Simulation summary

Compound  Symmetry  System  Theory  ³⁵Cl nuclear quadrupole coupling constant e²qQ/h [MHz]  η_EFG  Voronoi spin population of the atom [electrons]  s-orbital spin population in the atom's PAW sphere [electrons]  p-projected spin magnetization within the atom's PAW sphere [electrons]  d-projected spin magnetization within the atom's PAW sphere [electrons]
4H-silicon carbide  #186  substitutional vanadium impurity at the Si site paired with a substitutional Cl impurity at the C site, 4H polytype, charge +2, spin 1, on the quasi-cubic site of C and the quasi-cubic site of Si, about C3v symmetry, nucleus: Cl with 3 Si at 2.29 Å and 1 V at 2.35 Å, part of the defect, 2.35 Å from the atom with the most spin  DFT-HSE06  5.38  0.00  0.033  -0.002  -0.011  0.014